- AlB₄Dy (Cmmm, orthorhombic): r²SCAN (remark: 4f moments left out) total magnetic moment per atom 0.00 μB per atom
- Ba₅O₂₁Si₈ (C2/c, monoclinic): PBE0 total magnetic moment per atom 0.00 μB per atom